First-principles data

With GGA-PBEsol, we obtain for Na₃ScF₆ [Fm-3m, cubic] an electron effective mass m* of 0.60 m_e.
With GGA-PBEsol, we obtain for LiAgCl₂ [Pmn2₁, orthorhombic] an electron effective mass m* of 0.41 m_e.
Calculations on AsNbO4 [P-1] with LDA (remark: doubtful) yield an electron effective mass m* of 1.67 m_e.
With LAK, we obtain for ordered Cd₂Sn₀.₅Si₀.₅O₄ [F-43m, cubic] an electron effective mass m* of 0.23 m_e.
With LDA, we obtain for InGaSSe [P3m1] (+1.5% biaxial strain in the (0001) plane) (remark: doubtful: the gap is so narrow that the bands may be inverted) an electron effective mass m* of 0.07 m_e.
With RPBE, we obtain for Sb₂Ti₂O₇ [Fd-3m, cubic] an electron effective mass m* of 0.74 m_e.
With GGA-PBEsol, we obtain for SrNb₂O₆ [P4/mmm, tetragonal] (+0.75% biaxial strain in the (001) plane) (remark: doubtful) an electron effective mass m* of 0.39 m_e.
With TPSS, we obtain for NaLaZr2O6 [Fm-3m] (remark: doubtful) an electron effective mass m* of 0.62 m_e.
With GGA-PBE, we obtain for ordered ScIn₀.₅Ga₀.₅O₃ [Cm, monoclinic] (+0.75% uniaxial strain along [010]) an electron effective mass m* of 0.45 m_e.
Calculations on spinel CdAl₂S₄ with SCAN yield an electron effective mass m* of 0.44 m_e.
Calculations on ordered TiNCl₀.₅Br₀.₅ [Pmm2, orthorhombic] with PBE+D3(BJ) (remark: doubtful) yield an electron effective mass m* of 0.32 m_e.
Calculations on Zr₃Ge₃N₈ [R3, rhombohedral] (+1% biaxial strain in the (0001) plane) with r²SCAN yield an electron effective mass m* of 2.13 m_e.
With GGA-PBEsol, we obtain for a sheet of ZrMo2O8 (+3.2% uniaxial strain in its plane, at right angles to a shortest lattice vector, other dimensions held) an electron effective mass m* of 0.63 m_e.
Calculations on ScCu₃Se₃ [R-3, rhombohedral] (+1.5% biaxial strain in the (0001) plane) with GGA-PBEsol yield an electron effective mass m* of 0.95 m_e.
Calculations on a nanosheet of ordered Hf₀.₅Zr₀.₅Se₂ with GGA-PBE (remark: doubtful) yield an electron effective mass m* of 0.30 m_e.
With GGA-PBE, we obtain for Sr₂ScTaO₆ [C2/c, monoclinic] an electron effective mass m* of 0.68 m_e.